Simulation summary

[hybrid DFT (HSE06)] MgPdZn2 (I4/mmm): bulk modulus B = 95 GPa
[PET-OMAD-S (machine-learned potential)] TaV2N3 (R32): bulk modulus B = 311 GPa
[SevenNet-l3i5+D3(BJ) (machine-learned potential)] B2Se2ClF (Amm2): bulk modulus B = 15 GPa
[MACE-MPA-0 (machine-learned potential)] ZrV2C2 (R-3m): bulk modulus B = 189 GPa
[DFT (PBEsol)] Cu6In2N (Fm-3m): bulk modulus B = 133 GPa
[DFT (PBEsol)] CdRu2Al3 (P4/mmm): bulk modulus B = 134 GPa
[PET-OMat-S+D3(BJ) (machine-learned potential)] HgBe7S5Se3 (P3m1): bulk modulus B = 84 GPa
[SevenNet-l3i5 (machine-learned potential)] Y4SeS3Te2 (C2): bulk modulus B = 42 GPa